Computed values

rev-vdW-DF2//r²SCAN+rVV10 predicts that HBr adsorbed on amorphous SiO2 with 4.1 OH per nm² (coverage 0.69 per nm², intact) (remark: the same calculation in r2SCAN+rVV10 missed its lab check; one small patch, and a learned potential made the glass; the surface is metastable, as it has a lower form) has a ΔE_ads (negative means binding) of -0.44 eV.